Calculated properties

* NpMoC2 [Pnma]: r²SCAN electron occupation of the 6d subshell per neptunium atom 2.5, electron occupation of the 5f subshell per neptunium atom 3.9, occupied Np 5f band center relative to the Fermi level -1.21 eV, electron occupation of the 4d subshell per molybdenum atom 4.8, occupied Mo 4d band center relative to the Fermi level -3.57 eV, electron occupation of the 2p subshell per carbon atom 3.0
* PbPmInBr6 [P-31c]: r2SCAN+rVV10 electron occupation of the 6s subshell per lead atom 2.0, band center ε_6s − E_VBM of occupied Pb states -7.02 eV, electron occupation of the 6p subshell per lead atom 1.4, electron occupation of the 5d subshell per promethium atom 1.7, electron occupation of the 5s subshell per indium atom 1.9, band center ε_5s − E_VBM of occupied In states -2.22 eV
* Zr3Rh2PdZn3 [P-62m]: r²SCAN electron occupation of the 3d subshell per zinc atom 9.9, occupied Zn 3d band center relative to the Fermi level -7.29 eV
* In4B6O15 [R3]: r²SCAN electron occupation of the 2p subshell per oxygen atom 4.9, band center ε_2p − E_VBM of occupied O states -2.78 eV
* HfPd5P [P4/mmm]: r²SCAN electron occupation of the 5d subshell per hafnium atom 2.7, occupied Hf 5d band center relative to the Fermi level -3.81 eV, electron occupation of the 4d subshell per palladium atom 9.2, occupied Pd 4d band center relative to the Fermi level -3.89 eV, electron occupation of the 3p subshell per phosphorus atom 3.6, occupied P 3p band center relative to the Fermi level -5.36 eV
* Ir2Te3 [Pbcn]: r²SCAN electron occupation of the 5d subshell per iridium atom 8.0, occupied Ir 5d band center relative to the Fermi level -3.25 eV, electron occupation of the 5s subshell per tellurium atom 1.8, occupied Te 5s band center relative to the Fermi level -12.52 eV, electron occupation of the 5p subshell per tellurium atom 4.0, occupied Te 5p band center relative to the Fermi level -4.43 eV
* Sc2PdGa3 [Fmmm]: r²SCAN electron occupation of the 3d subshell per scandium atom 1.8, occupied Sc 3d band center relative to the Fermi level -2.09 eV, electron occupation of the 4d subshell per palladium atom 9.2, occupied Pd 4d band center relative to the Fermi level -3.64 eV, electron occupation of the 4s subshell per gallium atom 1.1, occupied Ga 4s band center relative to the Fermi level -7.01 eV
* Rb2PbPuTe4 [P2/m]: r2SCAN+rVV10 electron occupation of the 5f subshell per plutonium atom 5.2, band center ε_5f − E_VBM of occupied Pu states -1.34 eV, electron occupation of the 5s subshell per tellurium atom 1.7, band center ε_5s − E_VBM of occupied Te states -10.03 eV, electron occupation of the 5p subshell per tellurium atom 4.6, band center ε_5p − E_VBM of occupied Te states -1.48 eV